Tl2MoCl6 (space group I4/mmm) / r2SCAN / tensile strain at maximum stress 7 % / theoretical tensile strength σ_max in the cubic [001] direction 1.15 GPa